{"formula": "beta-N4Si3", "sg": "#176", "case": "neutral N self-interstitial (N_i), 28-atom cell", "xc": "DFT (PBE)", "net spin moment of the cell [μB]": 1, "largest spin moment on one atom [μB]": 0.291}
{"formula": "BaSn2Zn2", "case": "slab model of the (100) surface, about 7 Å thick, with Cs for the outermost Ba", "xc": "LDA+SOC", "work function [eV]": 3.75}
{"formula": "orthorhombic Nb2SnV", "sg": "#40", "case": "(010) surface plane, 3.7 Å film", "xc": "DFT (r2SCAN)", "work function [eV]": 4.73}
{"formula": "rhombohedral Al2C3Hf5", "sg": "#166", "case": "Ta dopant on a Hf site (Ta_Hf) (site 1 of 3), 6.67% Ta", "xc": "DFT (PBE)", "density of states within about 0.4 eV of the Fermi level [states/eV per atom]": 0.280}
{"formula": "cubic CoRu2Sn", "sg": "#225", "xc": "WC", "density of states within about 0.2 eV of the Fermi level [states/eV per atom]": 1.621, "mean Fermi velocity [10⁵ m/s]": 2.007, "spin polarisation near the Fermi level [%]": -21.63, "largest spin moment on one atom [μB]": 1.804}
{"formula": "rhombohedral Al2AsP", "sg": "#160", "case": "Se dopant on a P site (Se_P), 1 in 7", "xc": "MS2", "remark": "doubtful: it includes the strain energy of another functional's geometry", "substitution energy [eV]": 0.85}
{"formula": "orthorhombic Si4TaTi", "sg": "#22", "case": "neutral Ti vacancy (V_Ti), 36-atom cell", "xc": "DFT (PBE)", "density of states within about 0.4 eV of the Fermi level [states/eV per atom]": 0.301}
{"formula": "monoclinic MoReS4", "sg": "#6", "case": "two-dimensional crystal, 1 layer", "xc": "DFT (PBE)", "work function [eV]": 4.48}
{"formula": "Ga2AlAs3", "sg": "P21", "case": "neutral Ga vacancy (site 1 of 2), 24-atom cell, from the pure elements", "xc": "WC", "remark": "doubtful: it includes the strain energy of another functional's geometry", "formation energy [eV]": 3.23}
{"formula": "FeB-type NiY", "sg": "#62", "case": "(010) surface plane, 8.1 Å film", "xc": "SevenNet-0 (machine-learned potential)", "surface energy [J/m2]": 1.07}
{"formula": "HfVO4", "sg": "Cmmm", "case": "(010) surface, 13.3 Å film", "xc": "DFT (PBE)", "remark": "doubtful", "density of states within about 0.2 eV of the Fermi level [states/eV per atom]": 0.549, "spin polarisation near the Fermi level [%]": 57.95}
{"formula": "hexagonal GaInTe2", "sg": "#186", "case": "two-dimensional crystal, 1 layer", "xc": "r²SCAN+D3(BJ)-ATM", "remark": "doubtful", "electron affinity [eV]": 3.77}
{"formula": "SnGe9", "sg": "R3m", "case": "In substituting for Sn, 1 in 4", "xc": "DFT (PBEsol)", "lattice constant a [Å]": 4.063, "lattice constant c [Å]": 50.24, "mean distance from the doped site to its 4 nearest neighbours [Å]": 2.572, "change in volume per atom [%]": -0.308}
{"formula": "rhombohedral CHfNZr", "sg": "#160", "case": "(11-20) surface plane, 6.5 Å film", "xc": "DFT (PBEsol)", "work function [eV]": 3.44}
{"formula": "insoluble anhydrite (CaO4S)", "experiment": "formation enthalpy = -1434.1 kJ/mol (insoluble form, 298 K)", "xc": "SevenNet-l3i5 (machine-learned potential)", "formation energy [eV/atom]": -2.20}
{"formula": "rock salt ClRb", "case": "(001) surface plane, 19.6 Å film", "xc": "DFT (LDA)", "ionization energy [eV]": 6.22}
{"formula": "Pd2Au3Ag", "sg": "C2/m", "xc": "r²SCAN+rVV10", "calculated band gap [eV]": 0.00}
{"formula": "C11b Cr2Al", "sg": "I4/mmm", "xc": "DFT (LDA)", "density of states within about 0.2 eV of the Fermi level [states/eV per atom]": 0.851, "mean Fermi velocity [10⁵ m/s]": 2.766}
{"formula": "monoclinic Al4O8Si", "sg": "#12", "case": "(001) surface plane, 22.1 Å film", "xc": "DFT (LDA)", "ionization energy [eV]": 6.94}
{"formula": "tetragonal Cu2GeO4", "sg": "#121", "xc": "MACE-MPA-0 (machine-learned potential)", "elastic constant C44 [GPa]": 32.54}
{"formula": "cubic Ag8OS3", "sg": "#216", "xc": "DFT (LDA)", "mean electron effective mass [m_e]": 0.39}
{"formula": "monoclinic H4HfZr", "sg": "#12", "xc": "DFT (PBEsol)", "calculated band gap [eV]": 0.00}
{"formula": "hexagonal MoS2Te2V", "sg": "#187", "case": "Cl dopant on a S site (Cl_S), 12.5% Cl", "xc": "AM05", "density of states within about 0.4 eV of the Fermi level [states/eV per atom]": 0.652, "spin polarisation near the Fermi level [%]": -12.08, "net spin moment of the cell [μB]": 3.751, "largest spin moment on one atom [μB]": 0.674}
{"formula": "cubic C4NbTa3", "sg": "#221", "xc": "PET-OMat-S (machine-learned potential)", "volume [Å³/atom]": 11.3}